Calculated properties

crystal & symmetry & case & functional & result \\
\hline
Pt$_2$Mo$_5$Nb & P$\bar{4}$m2 & Pd$_\text{Pt}$ defect, 1-in-8 replacement & rev-vdW-DF2 & density of states N(E) averaged over approximately E$_F$ ± 0.4 eV 1.058 states/eV per atom \\
SnCdRb$_2$Cl$_6$ & R$\bar{3}$ & (10$\bar{1}$0) facet, thickness t = 4.4 Å & r²SCAN+rVV10 & electron affinity χ 2.18 eV \\
YSc2N3 & Pmmn & Al substituting for Sc (site 1 of 2), 1 in 8 & r2SCAN meta-GGA & substitution energy 2.69 eV \\
AgPd$_2$Sb & Fm$\bar{3}$m & - & PET-MAD-S 1.6 (machine-learned potential) & VRH shear modulus G 17.86 GPa; Hill-averaged Young's modulus 51.54 GPa; stiffness matrix element C11 155.4 GPa; stiffness matrix element C12 146.5 GPa; stiffness matrix element C44 40.56 GPa; Poisson's ratio from the Hill-averaged bulk and shear moduli 0.443 \\